In2Ga2PSb3 [Amm2], +2.4% biaxial strain in the (001) plane, other dimensions held
functional: PBE
energy difference ΔE with respect to the unstrained lattice: 10.19 meV/atom
mean biaxial stress (tension positive): 2.071 GPa